Simulation summary

Fe3Ge in Pm-3m, -1% uniaxial strain along [001] by LDA → orbital magnetic moment of the most magnetic element 0.071 Bohr magnetons, energy difference ΔE with respect to the unstrained lattice 0.349 meV per atom, uniaxial tensile stress (negative in compression) -0.813 GPa
FeCo6Ge in P-6m2 by LDA → orbital magnetic moment of the most magnetic element 0.048 Bohr magnetons, Poisson's ratio (Hill) 0.322, longitudinal sound velocity v_l (polycrystalline) 6.088 km/s, isotropic aggregate V_S 3.120 km/s, elastic Debye temperature θ_D 478.4 K
VMnFeGa in F-43m, under uniaxial strain of +1.2% in the [111] direction by rVV10 → orbital magnetic moment of the most magnetic element 0.031 Bohr magnetons, energy difference ΔE with respect to the unstrained lattice 1.734 meV per atom, uniaxial tensile stress (negative in compression) 3.746 GPa
Co2IrNi3Ga2 in P-4m2 by LDA → orbital magnetic moment of the most magnetic element 0.091 Bohr magnetons, Poisson's ratio (Hill) 0.334, longitudinal sound velocity v_l (polycrystalline) 5.573 km/s, isotropic aggregate V_S 2.780 km/s, elastic Debye temperature θ_D 414.6 K
FeB in Cmcm, +0.5% uniaxial strain along [010] by LDA → orbital magnetic moment of the most magnetic element 0.043 Bohr magnetons
TiCoNi2 in P4/mmm, +2% biaxial strain in the (001) plane by GGA-PBEsol → orbital magnetic moment of the most magnetic element 0.030 Bohr magnetons, energy difference ΔE with respect to the unstrained lattice 8.105 meV per atom, mean in-plane stress σ_∥ (positive = tensile) 5.668 GPa
CrRh3 in Pm-3m by GGA-PBEsol → orbital magnetic moment of the most magnetic element -0.001 Bohr magnetons
quaternary Heusler CrFeCoGe in F-43m, -1.6% (001) biaxial strain by LDA → orbital magnetic moment of the most magnetic element -0.008 Bohr magnetons, energy difference ΔE with respect to the unstrained lattice 1.917 meV per atom, mean in-plane stress σ_∥ (positive = tensile) -1.716 GPa
Sc2FeCo3 in R-3m, +0.8% (0001) biaxial strain by r²SCAN (remark: doubtful) → orbital magnetic moment of the most magnetic element 0.037 Bohr magnetons, energy difference ΔE with respect to the unstrained lattice 1.220 meV per atom, mean in-plane stress σ_∥ (positive = tensile) 1.915 GPa
Mn3Ge in Pm-3m, -1.5% uniaxial strain along [001] by WC → orbital magnetic moment of the most magnetic element 0.025 Bohr magnetons, energy difference ΔE with respect to the unstrained lattice 0.549 meV per atom, uniaxial tensile stress (negative in compression) -1.056 GPa
L21 MnFe2Si, +2% (001) biaxial strain by GGA-PBEsol → orbital magnetic moment of the most magnetic element 0.017 Bohr magnetons, energy difference ΔE with respect to the unstrained lattice 3.003 meV per atom, mean in-plane stress σ_∥ (positive = tensile) 4.202 GPa
VMn2Si in P4/mmm, +3% biaxial strain in the (001) plane by GGA-PBEsol → orbital magnetic moment of the most magnetic element 0.011 Bohr magnetons, energy difference ΔE with respect to the unstrained lattice 26.25 meV per atom, mean in-plane stress σ_∥ (positive = tensile) 12.54 GPa
CaCoSb2 in P4/nmm by r²SCAN (remark: doubtful) → orbital magnetic moment of the most magnetic element 0.048 Bohr magnetons
Fe3Cu in P6_3/mmc by r2SCAN+rVV10 (remark: doubtful) → orbital magnetic moment of the most magnetic element 0.040 Bohr magnetons
D03 triiron aluminide, +1% (111) biaxial strain by LDA → orbital magnetic moment of the most magnetic element 0.039 Bohr magnetons, energy difference ΔE with respect to the unstrained lattice -0.491 meV per atom, mean in-plane stress σ_∥ (positive = tensile) 1.288 GPa
VCo in Pm-3m, under uniaxial strain of -1.5% in the [111] direction by GGA-PBEsol → orbital magnetic moment of the most magnetic element 0.037 Bohr magnetons, energy difference ΔE with respect to the unstrained lattice 2.378 meV per atom, uniaxial tensile stress (negative in compression) -4.157 GPa
Co4Al3Si in P4/mmm by GGA-PBEsol → orbital magnetic moment of the most magnetic element 0.007 Bohr magnetons, Poisson's ratio (Hill) 0.274, longitudinal sound velocity v_l (polycrystalline) 7.292 km/s, isotropic aggregate V_S 4.072 km/s, elastic Debye temperature θ_D 606.1 K
TaRuCoGa in F-43m, +1% (111) biaxial strain by GGA-PBEsol → orbital magnetic moment of the most magnetic element 0.038 Bohr magnetons, energy difference ΔE with respect to the unstrained lattice 3.340 meV per atom, mean in-plane stress σ_∥ (positive = tensile) 4.087 GPa
Zr2FeN in P6_3/mmc by LDA → orbital magnetic moment of the most magnetic element 0.020 Bohr magnetons, Poisson's ratio (Hill) 0.309, longitudinal sound velocity v_l (polycrystalline) 6.295 km/s, isotropic aggregate V_S 3.312 km/s, elastic Debye temperature θ_D 459.0 K
RuCo2NiGe2 in P3m1, in the unit cell of RuCo2NiSi2 by r²SCAN (remark: doubtful) → orbital magnetic moment of the most magnetic element 0.026 Bohr magnetons